First-principles data

crystal	system	theory	remark	quadrupole coupling C_Q of ¹⁷O [MHz]	field-gradient asymmetry η
amorphous phase of InGaZnO<sub>4</sub> (3 K/ps quench)	O atom (neighbours Ga at 1.81 Å (which has 4 O), Ga at 1.89 Å (6 O), In at 2.22 Å (6 O); 2.7 Å from the defect) at interstitial H (charge -1; as H on metal; nearest metals Zn at 1.6 Å, Ga at 2.0 Å, Zn at 2.2 Å, Zn at 2.8 Å and Ga at 2.9 Å)	LAK on r²SCAN geometries	such values missed their lab check; a learned potential made the glass; usually not the lowest form at this charge	5.28	0.89